Mn₃Pb (space group P6₃/mmc, No. 194) was studied in PBEsol+DMFT, where its largest screened d-shell local moment in the paramagnetic phase equals 3.684 Bohr magnetons and its maximum instantaneous local moment of a d shell equals 3.797 Bohr magnetons.
Within DFT-LDA, CoGe₂ (space group Cmce, No. 64) (-1.5% biaxial strain in the (100) plane) is found to have a DOS within ~0.4 eV of E_F of 0.435 states/eV per atom, a strain energy E_s of 5.798 meV atom⁻¹ and an avg. in-plane stress (+ = tension) of -4.687 GPa.
Within r2SCAN meta-GGA, Sr₃Ag₂Mg₂P₄ (space group P3̄m1, No. 164) (-2% biaxial strain in the (10-10) plane) is found to have a c of 15.26 angstrom, a mass density of 4.334 g cm⁻³, an average nearest-neighbor distance of 2.711 angstrom, a shortest Sr nearest-neighbour distance of 3.109 angstrom, a longest Sr–neighbour distance in the first coordination sphere of 3.661 angstrom and a relative change in the (101̄0) interplanar spacing of 1.110 %.
Within r2SCAN meta-GGA, TiCuSiP (space group P4/nmm) (on the lattice of ZrCuSiP) is found to have an electron-phonon resistivity at 300 K of 32.2 uOhm cm.
Within r²SCAN+rVV10, ordered K₀.₅Na₀.₅MgGe₂O₅F (space group C2/m, No. 12) is found to have a mean atomic volume of 13.1 Å³/atom.
Within SevenNet-0 (machine-learned potential), defect chalcopyrite MgGa₂Se₄ is found to have a Hill-averaged shear modulus G_H of 17.43 GPa, a Hill-averaged Young's modulus of 44.53 GPa, a C11 of 46.06 GPa, a C12 of 24.01 GPa, a C13 of 27.24 GPa and a C33 of 51.70 GPa.
Sc₂Te (space group I4/mmm, No. 139) was studied in HSE06 hybrid DFT, where its calculated E_g equals 0.00 eV.
Within rVV10, Rb4SSe (space group R-3m) is found to have a Hill-averaged shear modulus G_H of 6.89 GPa, a Hill-averaged Young's modulus of 18.22 GPa, a Poisson's ratio (Hill) of 0.323, a longitudinal sound velocity v_l (polycrystalline) of 2.925 km s⁻¹ and a transverse sound velocity v_t of the polycrystalline aggregate of 1.496 km s⁻¹.